First-principles data

Compound	System	Method	Remark	Energy relative to 0.25 perovskite SrTiO3 + 0.75 perovskite BaZrO3 [meV per formula unit]
8-formula-unit SrTiO3 perovskite supercell with 6 Ba substituted for Sr and 6 Zr for Ti	single quasirandom configuration, fully relaxed at zero pressure	HSE06 on r2SCAN+rVV10 geometries	not checked against measurements	112.6